Computed values

Pt2PdIn in P4/mmm was studied in PBEsol with spin–orbit coupling, where its phonon energy at 50% accumulation of the 77 K electrical resistivity equals 11 meV.